Calculated properties

Calculations on MnFeP2S6 in C2 (+1.5% uniaxial strain along [010]) with rev-vdW-DF2 yield a magnetic moment of 0.79 Bohr magnetons per atom. With PBE, we obtain for As2 Ga2 In1 N1 in P3m1, trigonal an elastic constant C33 of 142.7 GPa, an elastic constant C44 of 29.24 GPa, a Poisson's ratio (Voigt–Reuss–Hill average) of 0.388 and an empirical-model Hv of 2.368 GPa. Calculations on C1 Zr3 in P6_322, hexagonal with RPBE yield an average DOS within approximately ±0.2 eV of the Fermi level of 0.966 states/eV per atom. With PET-OMAD-S (machine-learned potential), we obtain for La2Sc2Si3 in P-6m2 a V/N of 28.0 Å3/atom. Calculations on Hg1 Li1 Mg2 in Fm-3m, cubic (with the lattice vectors of LiMg2Tl) with PBE yield a computed band gap E_g of 0.00 eV. Calculations on N2 Ta1 W1 in P3m1, trigonal with PET-OMAD-S (machine-learned potential) yield a ΔH_f of -0.52 eV per atom. With SevenNet-l3i5 (machine-learned potential), we obtain for MgZnO2 in R-3m (+2.25% biaxial strain in the (0001) plane, other dimensions held) a strain energy per atom of 11.51 meV atom⁻¹ and an average in-plane normal stress (+ tensile, − compressive) of 8.048 GPa. Calculations on B2 C1 Si1 Zn1 in Pmn2_1, orthorhombic ([100] axis strained uniaxially by -1.2%) with PBEsol yield an average DOS within approximately ±0.2 eV of the Fermi level of 0.124 states/eV per atom, a strain energy per atom of 1.530 meV atom⁻¹ and a longitudinal stress in uniaxial tension (+) or compression (−) of -2.845 GPa.